At the GGA-PBEsol level, Sr2Ag2In (010) [C2/c] (film thickness 6.1 Å) shows a work function of 2.80 eV.
At the HSE06 hybrid DFT level, BaIrIn2 (001) [Cmcm] (film thickness 12.1 Å) shows a density of states within about 0.2 eV of the Fermi level of 0.392 states/eV per atom.
According to HSE06 hybrid DFT, neutral Te on the Se site (site 2 of 2) in ordered GeS0.4Se0.4Te0.2 [Cm] (30-atom supercell, referenced to the pure elements) (remark: doubtful: it includes the strain energy of another functional's geometry) has a formation energy of 0.48 eV.
According to r2SCAN meta-GGA, the (0001) surface of Cu6Al [R-3m] (14.3 Å film) has a density of states within about 0.2 eV of the Fermi level of 0.330 states/eV per atom.
At the vdW-DF3-opt2 level, a slab model of the (11-20) surface of ordered Ba0.5Sr0.5CuSi (approximately 8 Å thick) shows a calculated band gap of 0.00 eV.
According to HSE12+SOC, a two-dimensional crystal of SnPt3S4Se4 [Cm] (2L) has a calculated smallest direct gap of 1.774 eV.
At the mBEEF level, Ta4CoAl [P4/mcc] shows a density of states within about 0.4 eV of the Fermi level of 0.848 states/eV per atom.
According to r2SCAN meta-GGA, a substitutional In impurity at the Mg site (8-fold site) in Mg4Ag3Ga [P4/mmm] (1 out of 16) (remark: doubtful) has a density of states within about 0.4 eV of the Fermi level of 0.309 states/eV per atom.